- 3R-molybdenum diselenide: PBEsol+DMFT maximum long-time d-shell magnetic moment in the paramagnetic phase 0.050 μB, highest instantaneous on-site magnetic moment of the d electrons 1.756 μB
- La3In2 in Immm: DFT-PBEsol bulk modulus K 47 GPa
- InPS3 in Immm: DFT (LDA) volume per atom 21 Å^3/atom
- WTiSi2 in Imm2: DFT-PBEsol bulk modulus K 186 GPa
- TiPd3Si8 in Pm-3m: SevenNet-0 (machine-learned potential) volume per atom 17 Å^3/atom
- Ag2BiAsO6 in C2, +2.4% uniaxial strain along [100]: DFT (r2SCAN) energy relative to the unstrained structure 3.251 meV per atom, uniaxial stress σ (positive in tension) 3.239 GPa
- SrSnPbTe3 in Imm2: DFT (r2SCAN) hole effective mass (harmonic mean over directions) 0.213 m_e
- low cristobalite (silica), +3% uniaxial strain along [001]: non-SCC DFTB (tight binding) energy relative to the unstrained structure 1.449 meV per atom, uniaxial stress σ (positive in tension) 1.161 GPa